Task: estimate the DFT-r2SCAN result for CaOsCoC2 (I-4m2).
Answer: formation energy 0.1 eV per atom

Q: What does DFT-r2SCAN give for Mg4Hg2STe5 (P3m1) (at 2 GPa)?
A: The lattice constant a is 4.124 Å, the lattice constant c is 20.34 Å, the density is 6.478 g/cm³, the mean distance to the nearest neighbour is 2.880 Å, the shortest distance from Te to its first shell of neighbours is 2.913 Å and the longest distance from Te to its first shell of neighbours is 3.039 Å.

Task: estimate the AM05 result for Mn3ZnC2 (P63/mmc) (no spin).
Answer: density of states within about 0.4 eV of the Fermi level 1.165 states/eV per atom

Task: estimate the DFT-HSE06 result for Fe3SnGe (R-3m) (spins parallel).
Answer: density of states within about 0.2 eV of the Fermi level 0.255 states/eV per atom, spin polarisation near the Fermi level 3.18 % and largest spin moment on one atom 2.845 μB